Calculated properties

formula; symmetry; system; functional; remark; result
bcc W; -; W-vacancy-assisted migration of W-site Ag, path: the lowest for long-range travel; r2SCAN meta-GGA; the same calculation in PBEsol missed its lab check; "minimum eigenvalue of ΔPij = Pij(saddle) − ⟨Pij(ground state)⟩, averaged over orientations, P being the elastic dipole tensor (positive for expansion) -3.5 eV; intermediate principal value of the saddle-point elastic dipole tensor relative to the orientation-averaged ground state (positive = expansive) 3.1 eV; highest principal value of the activation elastic dipole tensor (saddle point minus orientation-averaged ground state, positive for expansion) 6.3 eV"
P42/nmc tetragonal HfO2, Ca on 3.12% of cation sites, compensating O vacancies on 1.56% of O sites; -; -1% biaxial strain relative to the polar phase's (001) plane, lowest-energy orientation for this phase, one Hf31CaO63 SQS cell; r2SCAN meta-GGA; "not checked against measurements; the tetragonal cell is distorted, and is tetragonal only on average"; ε∞ (mean) 4.66
ScSi; Cmcm; (111) face, outer planes as cut: Sc/Sc/Si/Si at depths of 0.0/0.6/0.7/2.5 Å, axes: 4.0 × 9.9 × 3.7 Å; optB88-vdW//rev-vdW-DF2; not checked against measurements; electron work function 3.2 eV
gaseous MoOF; -; name: fluorooxomolybdenum; ωB97M-V//ωB97X-D3(BJ); -; "Mo 5s component of the MO emptied upon vertical ionization 48 %; Mo 4d component of the MO emptied upon vertical ionization 28 %; O 2p component of the MO emptied upon vertical ionization 13 %; vacated-MO fraction outside the free atoms' occupied AO shells (vertical ionization) 9 %; rms radius of the hole orbital for vertical ionization 1.6 Å"
As on the Si site at the Si-terminated CoSi2(111)/Si-terminated 3C-SiC(111) coincidence interface; -; substitutional solute on the Si sublattice at 1.0 Å from the interfacial plane, 1.10 nm² per solute, 9:13 supercell matching, rotation 13.9°, in-plane strain in SiC of 1.5% and 1.5%; r2SCAN meta-GGA; "not checked against measurements; an idealized interface, with no sites tried inside the SiC"; segregation energy E_seg (zero: solute substituting in bulk CoSi2, negative: bound) -0.62 eV
Si0.5Ge0.5(100)-(2×1):H with one H per dimer atom; -; "C atom (in C5H13AlO; bonded to 3 H and C; one of 2 alike) of reacted AlMe2(OiPr) (inserted into a surface Ge-Si bond), θ = 0.82 nm⁻²"; r2SCAN+rVV10; "one random arrangement of the alloy; other products may be lower"; "carbon–hydrogen bond length 1.09 Å; C–C bond length 1.51 Å; z − z(top heavy atom of the adsorbate-free surface) 2.8 Å"
Si at the Σ9 (114)[1-10] symmetric tilt grain boundary in bcc Mo; -; 1.19 solute atoms per nm²; r2SCAN meta-GGA; this method missed its lab check; E_seg at the most stable site (reference: most stable site in bulk Mo, negative = bound) -1.32 eV
trigonal YOF; -; B dopant on an O site; DD-RSH-CAM; the host's gap may be too wide; "E(+/3+) - E_VBM 5.67 eV; E_CBM - E(+/3+) 2.85 eV; E(-/+) - E_VBM 5.86 eV; E_CBM - E(-/+) 2.67 eV; E(2-/-) - E_VBM 6.36 eV; E_CBM - E(2-/-) 2.17 eV"
NiAs-type CuSn; -; -; r2SCAN+SOC; not checked against measurements; "a-axis ρ₀λ figure of merit in the constant-mean-free-path approximation 8.81 ×10⁻¹⁶ Ω m²; (ρ₀λ)_c, constant mean free path 10.3 ×10⁻¹⁶ Ω m²; directionally averaged resistivity–mean free path product, constant-λ approximation 9.26 ×10⁻¹⁶ Ω m²"
gas-phase electron-impact dissociative ionization AsO2H + e⁻ → As(O)H⁺ (rearranged) + O + 2e⁻; -; -; PBE0-D3(BJ)//ωB97X-D3(BJ); not checked against measurements; thermochemical onset at 0 K 11.65 eV
bare Ru(0001); -; "reaction [C5H9O2]* + HfCp(NMe2)3 → NMe2* + [C5H9O2]Hf(C5H5)(NMe2)2* (HfCp(NMe2)3 = (cyclopentadienyl)tris(dimethylamido)hafnium) at a full inhibitor layer of pivalic acid (bound by tBuCOOH → C5H9O2* + ½ H2; 3.8 per nm²), less one molecule per cell,, 1.57 nm² cell"; optB88-vdW//r2SCAN+rVV10; "not checked against measurements; from a constrained structure, not a true saddle"; "ETS − E(separated reactants) 1.88 eV; Ea from the adsorbed state 2.84 eV"
polar orthorhombic Hf0.5Zr0.5O2 (space group 29) with a cation-site Si fraction of 6.25%; -; (111) thin film, in-plane biaxial strain -1%, one Hf15Zr15Si2O64 quasirandom supercell, homogeneous ferroelectric switching with the path passing through the tetragonal polymorph; r2SCAN+rVV10; "this method missed its lab check; the path passes a structure below both polar states; the tetragonal structure is distorted; real films switch at far lower fields"; "intrinsic switching field from the maximum slope of the energy path, forward 11.7 MV/cm; intrinsic Ec from the steepest slope of the path (backward) 9.8 MV/cm"
ZrN; Fm-3m; Mo diffusion via vacancies, substitutional on the Zr site, paired with V_Zr; RPBE on r2SCAN geometries; the same calculation in r2SCAN missed its lab check; Ea for diffusion at constant cv 3.51 eV
ionizing collision of an electron with a free CHCl2I molecule producing CHCl2 + I⁺ + 2e; -; -; r2SCAN-D4//ωB97X-D3(BJ); -; thermochemical onset at 0 K 12.07 eV
bare anatase TiO2(101); -; ordered monolayer of the alcohol C12H26O (R-OH → RO* + H*, R = dodecyl, H* on a surface anion), 5.17 molecules per nm², 2 per cell; rev-vdW-DF2; "not checked against measurements; protons moved, so the layer isn't quite the equation's product"; "grafting energy per molecule from the vapour onto the ungrafted surface (favourable when negative) -1.90 eV; area-normalized reaction energy with respect to the uncoated substrate and the vapor (negative values favorable) -9.8 eV/nm²"
gas-phase dissociative electron attachment e⁻ + Ru(cod)(CO) → Ru(cod)⁻ + CO; -; cod: 1,5-cyclooctadiene; r2SCAN-D4//ωB97X-D3(BJ); not checked against measurements; thermochemical onset at 0 K 1.87 eV
wurtzite ZnO; -; Mg dopant on a Zn site adjacent to a Zn-site vacancy, charge +1, spin 3/2, about Cs symmetry, nucleus: Zn with 4 O at 1.94 to 2.01 Å, 3.97 Å from the atom with the most spin, mean of 2 alike; HSE06 hybrid DFT; -; "⁶⁷Zn electric quadrupole coupling e²qQ/h 17.7 MHz; electric field gradient asymmetry parameter 0.30; ∫(ρ↑ − ρ↓) dV over the atom's Voronoi cell 0.005 electrons; l = 0 projected spin population in the atom's PAW sphere -0.005 electrons; p-projected spin magnetization within the atom's PAW sphere -0.006 electrons; d-orbital spin population in the atom's PAW sphere 0.016 electrons"
bare Rh(111); -; "O atom (in CO; bonded to C) of the adsorbed product of the step Ru(dmbd)(CO)3 → Ru(dmbd)(CO)2* + CO* (dmbd = 2,3-dimethylbutadiene), coverage 1.01 per nm²"; RPBE ΔSCF on r2SCAN+rVV10 geometries; "its lab check passed, but had no case like this; the product may have lower forms"; O 1s binding energy (referenced to the Fermi level, calibrated to one measured line) 530.41 eV
amorphous In-Ga-Zn-O (In:Ga:Zn = 3:1:1); -; "Zn atom (bonded to 4 O; to 5 O without the defect; 2.11 Å from the defect) at an O vacancy (charge 0; the missing O was bonded to 2 In and 2 Zn; nearest metals In at 1.7 Å, Zn at 2.1 Å, In at 2.2 Å, Zn at 2.6 Å and Ga at 3.2 Å)"; r2SCAN meta-GGA; "such values missed their lab check; a learned potential made the glass"; "⁶⁷Zn C_Q 35.6 MHz; quadrupolar asymmetry parameter ηQ 0.46"
the reaction CHOH* → CH* + OH* on Si-terminated C54-TiSi2(111); -; -; RPBE//rev-vdW-DF2; -; activation barrier relative to the adsorbed reactant 0.36 eV
gaseous CHBr; -; name: bromomethylene; ωB97M-V//ωB97X-D3(BJ); a ground state's spin is unsure; "C 2p component of the MO emptied upon vertical ionization 48 %; Br 4p component of the MO emptied upon vertical ionization 30 %; C 2s component of the MO emptied upon vertical ionization 17 %; rms radius of the hole orbital for vertical ionization 1.5 Å"
previously adsorbate-free (10-10) face of GaN loaded with 4.1 HF per square nanometer; -; removal of one surface atom as GaF3(g), A = 0.99 nm² per surface cell; RPBE//r2SCAN+rVV10; "not checked against measurements; an upper bound"; removal energy at the easiest site found, with any ligands taken from the surface 5.23 eV
Al0.83Sc0.17N (wurtzite), Lu content 2.08% of cation sites; -; zero stress, single Al39Sc8LuN48 SQS, homogeneous polarization switching via the nonpolar h-BN-like phase; r2SCAN+rVV10; not checked against measurements; "energy barrier for polarization reversal 148.2 meV per formula unit; relative energy of the reversed state (initial state = 0, dopants not redistributed) 1.3 meV per formula unit; spontaneous polarization Ps (half the switched charge along c) 122.8 μC cm⁻²"
the reaction SiBr3CH3* → SiBr3* + CH3* on Si-terminated hexagonal MoSi2(10-11); -; -; harmonic transition-state theory on RPBE//rev-vdW-DF2; the reactant is unbound in this method, so this means little; "log10(kf/s⁻¹) at 200 °C -5.7; log10(kf/s⁻¹) at 300 °C -2.4; log10(kf/s⁻¹) at 400 °C -0.1"